Computed values

* Zr$_{3}$Ru$_{5}$Si$_{2}$ (space group P4/mbm): r2SCAN plasma frequency ω$_{p}$ 1.67 eV, rms Fermi velocity ⟨v_F²⟩^(1/2) 3.23 ×10⁵ m/s, resistivity–mean free path product (ρλ) 60.1 ×10⁻¹⁶ Ω m², lowest Drude plasma frequency 1.34 eV, largest principal value of ω$_{p}$ 2.20 eV, ρλ along the most favorable axis 35.3 ×10⁻¹⁶ Ω m²
* Pd4SnSb (space group C2/m): r2SCAN plasma frequency ω$_{p}$ 5.66 eV, rms Fermi velocity ⟨v_F²⟩^(1/2) 7.06 ×10⁵ m/s, resistivity–mean free path product (ρλ) 11.4 ×10⁻¹⁶ Ω m², lowest Drude plasma frequency 4.76 eV, largest principal value of ω$_{p}$ 6.29 eV, ρλ along the most favorable axis 9.21 ×10⁻¹⁶ Ω m²